Computed values

We ran DFT-HSE06 on a missing nitrogen atom with 2 added hydrogen atoms near the Al₀.₂₅Ga₀.₇₅N(0001)/Al₂O₃ interface (distance from interface 1 1.5 Å, within Al₀.₂₅Ga₀.₇₅N, (0001) Ga-face in contact with Al₂O₃) (remark: one site in one model) and found that its total spin magnetic moment (q = +1) is 0.00 μB.
When the reaction O-H* + O-TiCl3* → (O)2TiCl2* + HCl (later ligand exchange; following O-H* + TiCl4 → O-TiCl3* + HCl; the grafted Ti is bonded to one O and one OH of the surface) on InGaZnO₄ (amorphous, OH coverage 6.9 nm⁻²) (in-plane supercell area of 1.16 nm²) is calculated with r2SCAN+rVV10 (remark: this method missed its lab check on barriers; one patch of a glass that a learned potential made), the activation energy is 0.74 eV, the reverse activation energy relative to the adsorbed products is 0.23 eV and the effective activation barrier E_eff (maximum height of any state above any preceding state, desorption included) is 0.91 eV.
When a Ga atom (bonded to 6 O at 1.89 to 2.24 Å) in amorphous In-Ga-Zn oxide (In:Ga:Zn = 1:4:1) (defect-free, quenched sample 8) is calculated with r2SCAN with semicore states (remark: such values missed their lab check; a learned potential made the glass), the ⁷¹Ga NMR quadrupolar coupling parameter C_Q is -20.8 MHz.
When the phosphorus-vacancy pair (P_{In}–V_{In}) in zinc-blende indium(III) phosphide (F4̄3m) (charge 0, spin 1/2, about Cs symmetry, nucleus: In with 4 P at 2.55 to 2.58 Å, 2.55 Å from the atom with the most spin, mean of 2 alike) is calculated with PBEsol on HSE06 geometries (remark: a lower, rearranged state exists; the isotropic part lacks core polarization), the ¹¹⁵In isotropic hyperfine constant is -65.4 MHz and the ¹¹⁵In anisotropic HF coupling A_aniso (A∥ = A_iso + 2A_aniso) is 3.09 MHz.
When the nitrogen-hydrogen pair (N_{O}–Hᵢ) in monoclinic gallia (O site in a shell of 3 Ga, mean radius 1.87 Å, charge states +1 and 0 with net moments of 1 μB and 0 μB respectively, the +1 state being metastable) is calculated with DD-r2SCAN (remark: one charge is never the lowest (negative U); such values missed their lab check), the classical (Franck-Condon) emission energy for radiative electron capture at charge +1 is 2.48 eV.
We ran DFT (LDA) on wurtzite GaN containing 4.17 at.% dysprosium relative to total cations (cell relaxed to zero stress, single Ga₄₆Dy₂N₄₈ SQS, lowest-energy polarization inversion path found with no imposed uniformity, 48 f.u.) (remark: not checked against measurements) and found that its switching barrier Eb is 113.5 meV per formula unit.
When the reaction Ru(Me-amd)2(CO)2(g) + 17/3 O3(g) → Ru(s) + 6 CO2(g) + 4 HCN(g) + 7 H2O(g) (Me-amd: N,N'-dimethylacetamidinate) is calculated with ωB97M-V with measured sublimation enthalpies (remark: this method missed its lab check), the reaction enthalpy at 298 K is -43.73 eV.
We ran r2SCAN on r2SCAN+rVV10 geometries on a Ti atom (in C6H18N3Ti; bonded to 3 N, and to 3 Ir of the surface) of the adsorbed product of the step Ti(NMe2)4 → Ti(NMe2)3* + NMe2* on Ir(111) (clean surface) (surface concentration Γ = 0.98 nm⁻²) (remark: the product may have lower forms) and found that its net Bader charge of the titanium atom in the ground state is 1.83 e, its QTAIM charge of Ti in the presence of the core hole, including the hole's charge is 1.47 e and its core-hole-induced increase in the adsorbate's Bader electron count (overestimates CT) is 1.14.
We ran DFT-r2SCAN on an O atom (bonded to 4 Zn; 3.35 Å from the defect) at an O vacancy holding one H (charge +1; as H on metal; the missing O was bonded to 3 In and 1 Zn; nearest metals In at 2.0 Å, In at 2.1 Å, Zn at 2.5 Å, In at 2.6 Å and Zn at 3.2 Å) in a-InGaZnO (In:Ga:Zn = 2:1:3) (remark: not checked against measurements; a learned potential made the glass; without the cell's charged background, about 0.2 eV higher per unit of positive charge; with the core hole its sign may differ) and found that its O 1s XPS binding energy shift (initial-state approximation) referenced to the mean of all O sites in the defect-free film is 0.01 eV and its change in the atom's initial-state O 1s binding energy on introducing the defect is 0.06 eV.
We ran LAK on r2SCAN geometries on AlP (space group F-43m) doped with Si to 1.5×10²¹ cm⁻³ (6.25% substitution of P) (periodic dopants in charge state q = 0, undoped lattice parameters from r2SCAN, w/o SOC) (remark: not checked against measurements; its carriers are neither clearly free nor bound; the valence band edge is ill-defined) and found that its calculated average position of the impurity-derived gap band with respect to the valence band top is 0.15 eV, its calculated lowest energy of the dopant-induced band in the gap, referenced to the top of the valence band is -0.13 eV, its calculated in-gap impurity band maximum above the valence band edge is 0.42 eV, its occupancy of the in-gap impurity band is 76 %, its projection of the in-gap impurity band onto the Si atom is 24 % and its contribution of the atoms neighboring Si to the in-gap impurity band is 18 %.
When the yttrium-zinc pair (Y_{Al}–Zn_{Al}) in wurtzite aluminium nitride (P6₃mc) (charge +1, spin 1, about C1 symmetry, nucleus: N with 3 Al at 1.86 to 1.90 Å and 1 Zn at 1.93 Å, 2.95 Å from the atom with the most spin) is calculated with r2SCAN on HSE06 geometries (remark: in a test radical the isotropic part was over 25% off the all-electron value), the isotropic part of the nitrogen-14 hyperfine tensor is 6.33 MHz and the nitrogen-14 anisotropic hyperfine parameter (A∥ − a)/2 is 4.35 MHz.
When an O atom (neighbours Zn at 2.02 Å (which has 5 O), In at 2.18 Å (6 O), In at 2.25 Å (6 O), In at 2.25 Å (6 O)) in amorphous In-Ga-Zn oxide (In:Ga:Zn = 3:1:1) (defect-free, quenched sample 7) is calculated with r2SCAN ΔSCF (remark: not checked against measurements; a learned potential made the glass), the oxygen 1s core-level binding energy minus its mean value in the film without defects is -0.29 eV.
When a suspended 6-cation-layer-thick TiO₂ membrane cut parallel to the (101) plane of anatase (I41/amd) (2x1 cell, bare film, Zr-doped at 1 Ti sites, cell area 39 Å², dopants at the surface cation sites) is calculated with one-shot HSE06 on r2SCAN+rVV10 orbitals and geometries (remark: the same calculation in r2SCAN+rVV10 missed its lab check), the segregation energy from the film's middle (negative if favorable) is -0.124 eV per Zr.
We ran r2SCAN+rVV10 on the band of the rock of CH3 bonded to Si (mixed with the antisymmetric Si-C stretch of CH3 bonded to Si; the 2nd highest in wavenumber of 3 such; 2 modes per cell) at the reacting site after the step N-H* + SiMe3(NMe2) → N-SiMe3* + HNMe2 on β-Si₃N₄(101̄0) functionalized with NH₂ at 4.5/nm² and NH at 4.5/nm² (in-plane cell area of 1.3 nm²) (remark: such values missed their lab check in r2SCAN+rVV10; the product may have lower forms) and found that its harmonic wave number of the lowest-energy mode in the band is 765 cm-1 and its harmonic wave number of the uppermost mode in the band is 781 cm-1.
When the reaction Ni(C2H5)* + Cl* + C2H6(g) → Ni(C2H5)2* + HCl(g) at the added Ni atom (originally bonded to 4 Cl) on NiCl₂(101̄4) + 1 NiCl₂ unit (surface area of 1.44 nm² per cell) is calculated with rev-vdW-DF2//r2SCAN+rVV10 (remark: not checked against measurements), the energy change on ligand uptake is 1.47 eV.
We ran DFT-HSE06 on a gallium antisite on the phosphorus site in zinc-blende gallium(III) phosphide (F4̄3m) (charge +1, spin 3/2, about Td symmetry, nucleus: Ga with 3 P at 2.34 Å and 1 Ga at 2.54 Å, 2.54 Å from the atom with the most spin, mean of 4 alike) (remark: the ground state is unsure; the isotropic part lacks core polarization) and found that its ⁶⁹Ga A-tensor eigenvalue of least magnitude is 41.2 MHz, its gallium-69 hyperfine parameter along the principal axis of second-strongest coupling is 41.2 MHz and its largest-magnitude principal value of the ⁶⁹Ga hyperfine tensor is 112 MHz.